DFT results

ordered CaHf0.5Zr0.5Sb1.5P0.5 (Pm) by PET-MAD-S 1.6 (machine-learned potential) → formation energy -1.0 eV atom⁻¹
ordered Hf0.5Zr0.5Mn2 (F-43m), +0.5% [110] uniaxial strain by TM → electronic DOS in a window of about ±0.2 eV centered on the Fermi energy 0.916 states/eV per atom, spin polarization near the Fermi level 40.54 %, largest on-site spin moment 1.024 μ_B
GaLiSSe (I212121) by HSE → calculated lowest direct bandgap 3.698 eV, mh* (harmonic average over directions) 0.570 mₑ
In2BiTe (R-3m) by GGA-PBEsol → elastic tensor component C13 40.19 GPa, elastic tensor component C33 69.65 GPa, elastic tensor component C44 30.78 GPa, VRH Poisson's ratio 0.320, aggregate compressional wave velocity VP 3.094 km s⁻¹, transverse wave speed cT in a polycrystalline solid 1.591 km s⁻¹
Cd5MgS3Se3 (P3m1) by GGA-PBEsol → lowest Γ-point phonon frequency excluding acoustic modes (imaginary reported as negative) 23.19 cm-1
In4GaP3Sb2 (Imm2) by r²SCAN (remark: without LO-TO splitting) → highest Γ-point phonon frequency 314 cm-1
ordered Mg0.4Cd0.6Te (I-4m2), +2.4% [100] uniaxial strain by GGA-PBEsol (remark: doubtful) → ⟨ε∞⟩ 7.345, static refractive index n(0) averaged over directions 2.710
BiZn4CsAs2 (P4/mmm), P = 0.5 GPa by HSE (remark: without LO-TO splitting) → highest Γ-point phonon frequency 219 cm-1
In3N2P (P3m1), +1% [11-20] uniaxial strain by r²SCAN → electronic DOS in a window of about ±0.4 eV centered on the Fermi energy 0.064 states/eV per atom, total energy per atom referenced to zero strain 0.626 meV atom⁻¹, uniaxial stress (tension positive) 1.100 GPa
Li2KP (Fm-3m) by optPBE-vdW → formation energy -0.5 eV atom⁻¹
HfCaSi2O7 (C2) by r²SCAN → formation energy -3.4 eV atom⁻¹
SnIrHfLi (F-43m) by r2SCAN+D3(BJ) (remark: without LO-TO splitting) → highest Γ-point phonon frequency 388 cm-1
TaNi2Al (Fm-3m), on the lattice of HfNi2Al by r²SCAN → electronic DOS in a window of about ±0.2 eV centered on the Fermi energy 0.583 states/eV per atom, mean Fermi velocity ⟨vF⟩ 3.630 10⁵ m/s, largest on-site spin moment 0.000 μ_B, unscreened plasma energy averaged over polarisation directions 4.106 eV, direction-averaged ρλ 12.28 10⁻¹⁶ Ω m²
Sn2PtPdS8 (P-1) by PET-OMAD-S+D3(BJ) (machine-learned potential) → VRH shear modulus G 31.49 GPa, E_VRH 80.46 GPa, highest Gamma-point phonon wavenumber of the calculated cell 341.3 cm-1, excess enthalpy over a mechanical mixture of C2/m PdSnS4 and C2/m PtSnS4 0.607 meV atom⁻¹, VRH Poisson's ratio 0.278
tetrarooseveltite (bismuth(III) arsenate) by rev-vdW-DF2 → lowest Γ-point phonon frequency excluding acoustic modes (imaginary reported as negative) 80.14 cm-1
NaIBr6 (R-3) by PET-MAD-S 1.6+D3(BJ) (machine-learned potential) → bulk modulus B 17 GPa
BaVNiSb2 (I-4m2) by GGA-PBEsol → electronic DOS in a window of about ±0.2 eV centered on the Fermi energy 0.598 states/eV per atom, spin polarization near the Fermi level 49.55 %, VRH shear modulus G 24.17 GPa, E_VRH 63.55 GPa, elastic tensor component C11 98.27 GPa, elastic tensor component C12 37.18 GPa
AgSn2 (I4/mcm) by DFT-LDA → formation energy 0.0 eV atom⁻¹
ordered La2GeBr1.5Cl0.5 (Cm) by r2SCAN0 → calculated lowest direct bandgap 1.534 eV
Al2InP2As (I-4m2) by r2SCAN+D3(BJ) → calculated band gap 1.8 eV
cubic Th3P4-type titanium(IV) nitride by r²SCAN → mh* (harmonic average over directions) 2.663 mₑ
AgAuIn2Bi2 (F222) by MS0 → cell volume per atom 24 Å3/atom
ordered CdS0.5Se0.5 (I-42d) by r2SCAN+rVV10 → cell volume per atom 27 Å3/atom
Cd2Ir3Zr2 (R-3m) by HSE → electronic DOS in a window of about ±0.2 eV centered on the Fermi energy 0.404 states/eV per atom, VRH shear modulus G 47.28 GPa, E_VRH 128.1 GPa, elastic tensor component C11 254.1 GPa, elastic tensor component C12 128.4 GPa, elastic tensor component C13 86.97 GPa
LaPt2Ga (R-3m) by BLYP+SOC → electronic DOS in a window of about ±0.2 eV centered on the Fermi energy 0.521 states/eV per atom, mean Fermi velocity ⟨vF⟩ 5.147 10⁵ m/s
ordered Cd0.8Zn0.2S (I-4m2) by PET-OMAD-S (machine-learned potential) → lowest Γ-point phonon frequency excluding acoustic modes (imaginary reported as negative) 41.53 cm-1, mean phonon thermal conductivity κph at a temperature of 300 K 9.756 W/(m K), lattice contribution to the thermal conductivity normal to the c axis at room temperature 10.63 W/(m K), lattice thermal conductivity (κxx + κyy + κzz)/3 at room temperature with one isotope per element 10.12 W/(m K)
AgCa4 (I4/m) by r²SCAN → electronic DOS in a window of about ±0.2 eV centered on the Fermi energy 0.911 states/eV per atom
Nb2TaCN2 (Cm) by GGA-PBEsol → aggregate compressional wave velocity VP 7.609 km s⁻¹, transverse wave speed cT in a polycrystalline solid 4.447 km s⁻¹, θD from elastic constants 663.6 K
AgAuZr2 (I4/mmm) by PET-OMat-S (machine-learned potential) → cell volume per atom 20 Å3/atom
Cd2MnTe3 (P63mc) by r²SCAN (remark: not the ground state) → formation energy -0.6 eV atom⁻¹
SnSTe (I212121) by SevenNet-l3i5+D3(BJ) (machine-learned potential) (remark: doubtful: it relaxed to a cell whose proportions differ from the given one's by over 8%) → lowest Γ-point phonon frequency excluding acoustic modes (imaginary reported as negative) 21.05 cm-1
CoSi2Al6 (P-62m) by HSE → calculated band gap 0.0 eV